hydroxylated α-cristobalite SiO₂(101) (single silanols, 4.9 OH/nm²), C atom (in C6H15HfN2; bonded to 3 H and N; one of 2 alike) of the adsorbed product of the step O-Hf(NEtMe)3* → O-Hf(NEtMe)(NMeCHMe)* + HNEtMe (earlier: Hf(NEtMe)4 binds at O-H and loses NEtMe as HNEtMe), adsorbed at a surface density of 0.61 × 10¹⁴ per cm²
functional: PBEsol ΔSCF on r²SCAN+rVV10 geometries
remark: its lab check passed, but had no case like this; the product may have lower forms
core-level C 1s binding energy (from the vacuum level of the adsorbate-free surface, calibrated to one measured line): 290.52 eV